DFT results

PBEsol on r²SCAN geometries predicts that an extra Rh atom in amorphous Si2N2O (charge 0, mean over cells) (remark: not checked against measurements; a learned potential made the glass; the guest binds to a flaw of the glass in some cells; a lower path may be missing) has a migration energy barrier to a distance of 10 Å, referenced to the lowest site of 2.30 eV.

rev-vdW-DF2 predicts that P migration toward the interior of rhodium at its stepped (211) surface (1.4 P atoms/nm², from its most stable site on the surface to that 2.15 to 4.3 Å deep) (remark: not checked against measurements; a lower route may have been missed) has an Ea (overall, without ZPE) of 4.10 eV, a ZPE correction to the activation energy of 0.01 eV and a prefactor of the rate constant at 300 °C of 2.5e+12 s⁻¹.

r²SCAN-D4//ωB97X-D3(BJ) gives the gas-phase abstraction Ni(tmeda)Cl2 + F → Ni(CH3N(CH3)CH2CHN(CH3)CH3)Cl2 + HF (tmeda: tetramethylethylenediamine) (remark: the same calculation in ωB97M-V missed its lab check on transition metals' reaction enthalpies; spin-contaminated) an enthalpy of reaction at 298 K of -227.6 kJ/mol.

HSE06 ΔSCF on r²SCAN+rVV10 geometries predicts that a Si atom (in C6H16NSi; bonded to 2 H and N, and to F of the surface) of reacted SiH3(NiPr2) (split into C6H16FNSi (with F from the slab, with no bond to the surface) and H (on Si)) on (2×1)-reconstructed Si(100) surface with each dimer atom capped by one F (coverage 0.85 per nm²) (remark: not checked against measurements; other products may be lower) has a Si 2p3/2 BE shift from the gas-phase SiH3(NiPr2) value for Si with bonds to 3 H and N of 0.74 eV.

r²SCAN+rVV10 predicts that the reaction N-Ti(NMe2)3* + NH3 + NH3 → N-Ti(NH2)(NMe2)2* + HNMe2 + NH3 (co-reactant's ligand exchange; following N-H* + Ti(NMe2)4 → N-Ti(NMe2)3* + HNMe2; the grafted Ti is bonded to one NH of the surface) on β-Si3N4(0001) functionalized with 6.0 NH2 and 6.0 NH per square nanometer (1.50 nm² cell) has a final length of the Ti-N bond formed in the reaction of 1.92 Å.

r²SCAN+rVV10 gives a top Al atom (originally bonded to 3 F and 3 O) carrying 2 hfac (the surface has 2 F fewer) on fluorine-passivated α-Al2O3(0001) with 10.2 fluorine atoms per nm² (in a rebuilt form of the surface, 1.37 nm² cell) (remark: a state may be metastable; the surface has many rebuilt forms, and lower ones may exist) a displacement of the Al atom away from the surface of 0.01 Å.

GGA-PBEsol predicts that a Na_C center in zinc blende SiC (charge +2, 1 unpaired electron, Na relaxed off the site) (remark: its small supercell probably lowers the symmetry; from a small supercell, whose images affect the defect strongly; rough, as an atom is too loosely held to be harmonic) has a minimum principal value of the onsite force-constant tensor Φii of the sodium atom of 1.6 eV/Å², an intermediate principal on-site spring constant k_mid of sodium of 6.1 eV/Å² and a Na self-force constant along the stiffest principal axis of 14.4 eV/Å².

r²SCAN+rVV10 predicts that the band of the O-H stretch of weakly hydrogen-bonded OH bonded to Si (one mode per cell) at the reacting site after the step O-H* + (O)2Hf(C5H5)(NMe2)* → (O)3Hf(C5H5)* + HNMe2 (earlier: HfCp(NMe2)3 binds at O-H and loses NMe2 as HNMe2, then the grafted group loses NMe2 as HNMe2 to another O-H) on amorphous SiO2 with 4.1 OH/nm² (1.5 nm² cell) (remark: such values missed their lab check in r2SCAN+rVV10; one small patch, and a learned potential made the glass; the product may have lower forms; rough for a hydrogen-bonded group) has a ν_anh (Morse estimate) of 3613 cm^-1.

harmonic transition-state theory on optB88-vdW//rev-vdW-DF2 gives SiH3N(CH3)2* → SiH2N(CH3)2* + H* on Ni/Si-terminated NiSi(111) with 8.6 preadsorbed CO per nm² (1.16 nm² cell) (remark: the same calculation in rev-vdW-DF2 missed its lab check on clean surfaces' barriers; the surface itself rearranges; the barrier may be too high, as the path starts above the reactants' lowest state; the layer rearranges into a higher form than its reference, and a lower one may exist; may be too fast, as any rise to the separated fragments isn't counted) a lg(k_fwd/s⁻¹) at 200 °C of 1.5, a lg(k_fwd/s⁻¹) at 300 °C of 3.3 and a lg(k_fwd/s⁻¹) at 400 °C of 4.5.

r²SCAN predicts that an added chlorine atom in amorphous Ti42C17N41 (in one cell, at the most stable site, with nearby atoms Ti 2.58, Ti 2.86, Ti 2.87, N 2.95, Ti 3.05, Ti 3.17 Å away) (remark: a most stable site has a host atom moved to another place, and a lower one may have been missed; a learned potential made the glass) has a chlorine vibrational wavenumber in the fixed host (lowest of three modes) of 135 cm^-1, a frozen-host Cl vibrational frequency ν2 (second of three in ascending order) of 156 cm^-1 and a highest of the three local vibrational mode (LVM) frequencies of Cl in the frozen host of 226 cm^-1.

rev-vdW-DF2 predicts that bond cleavage in CH3CH(CH3)OH* to yield CH3CH(CH3)O* and H* on Ir(111) with an acetylacetonate adlayer of 3.1 ligands nm⁻² (1.61 nm² cell, acac: acetylacetonate) (remark: this method missed its lab check on clean surfaces' barriers; the layer has a lower arrangement that the search missed; the search may have missed a lower arrangement of the layer) has a forward activation barrier from the adsorbed reactant of 0.94 eV and a TS energy vs. gas-phase reactant of 0.41 eV.

PBEsol (partly with r²SCAN force constants) + T-matrix predicts that a P_Sb center in GaSb (neutral) (remark: not checked against measurements; the host's gap nearly or wholly closes in this functional) has a lowest resonance frequency in phonon scattering from the phase shifts, including broad resonances of 2.4 THz.